| crystal | system | functional | remark | result |
|---|---|---|---|---|
| N2 adsorbed on CH2CHCH2-precovered Ir(111) with 2.9 CH2CHCH2 per nm² | periodic surface cell of 1.03 square nanometres | rev-vdW-DF2 | - | smallest bond length between N of the adsorbate and Ir of the surface 1.90 angstrom; d_N–N of the adsorbed species 1.13 angstrom |
| gas-phase dissociative ionization e⁻ + Ge(MeCp)2 → Ge(MeCp) + MeCp⁺ + 2 e⁻ | - | r2SCAN-D4//ωB97X-D3(BJ) | not checked against measurements; a ground state's spin is unsure | minimum energy thermochemically required for the reaction at 0 K 10.37 eV |